Calculated properties

We ran DFT (PBEsol) on the (001) orthorhombic InS surface (7.9 Å thick) and found that its electron affinity is 4.32 eV.
When the (10-10) 2H-GaSb surface (3.7 Å thick) is calculated with HSE06@PBE, the electron affinity is 3.44 eV. Experimentally, GaSb (F-43m) has an electron affinity of 4.06 eV (approximate value).
We ran HSE06@PBE on an isolated sheet of Ga2TeSe in P3m1 (4-layer) (remark: doubtful) and found that its electron affinity is 3.65 eV.
We ran HSE06 hybrid DFT on the (110) alpha-CuInSe2 surface (8.2 Å thick) and found that its electron affinity is 4.10 eV. In experiments on CuInSe2 (chalcopyrite, I-42d), the electron affinity is 4.58 eV (300 K).
When the (001) surface of β-RuP4 in P-1 (11.6 Å film) is calculated with r2SCAN meta-GGA, the electron affinity is 4.70 eV.
When an isolated sheet of Ga2SeS in P3m1 (2-layer) is calculated with PBE+D3(BJ) (remark: doubtful), the electron affinity is 4.27 eV.
When the (111) vacancy-ordered double perovskite Cs2SnCl6 surface in Fm-3m (18.6 Å thick) is calculated with revPBE, the electron affinity is 3.97 eV.
When an isolated sheet of BAs in P6_3/mmc (1-layer) is calculated with vdW-DF-cx, the electron affinity is 4.22 eV.